First-principles data

When amorphous hafnium yttrium oxide (Y/(Hf+Y) = 0.1) is calculated with DFT-r2SCAN (remark: a learned potential made the glass), the static relative permittivity is 20.2.
When amorphous B70Mg22Zr8 oxide is calculated with DFT-r2SCAN (remark: a learned potential made the glass), the static relative permittivity is 6.18.
We ran r2SCAN with HSE06's shift on a-Ge–As–Te (42 at.% Ge, 13 at.% As and 45 at.% Te) (remark: a learned potential made the glass; this method failed a lab check: Tauc gap, between like materials) and found that its calculated Tauc-plot optical bandgap is 0.384 eV.
We ran DFT-r2SCAN on a-AlMgHfOx (Al:Mg:Hf = 40:38:22) (remark: a learned potential made the glass) and found that its static relative permittivity is 11.6.